Ba3IrN3 (P6_3/m, No. 176), (0001) facet
functional: r2SCAN
Ead of H using r²SCAN: -0.592 eV
*CO adsorption energy ΔE from r2SCAN: -2.40 eV
difference in adsorption energy (H minus CO) at the r2SCAN level: 1.81 eV

La3Zn3Si2 (Cmcm, No. 63)
functional: r2SCAN
calculated density: 6.03 g/cm3
cohesive energy per atom: 3.75 eV atom⁻¹
electronic density of states at the Fermi level N(EF): 0.501 per eV per atom

Ba3Nb4O12 (Im-3m, No. 229), (310) facet
functional: r2SCAN
surface energy γ: 1.2 J m-2

Nb3Te (Pm-3n, No. 223), (310) facet
functional: r2SCAN+rVV10
workfunction: 3.9 eV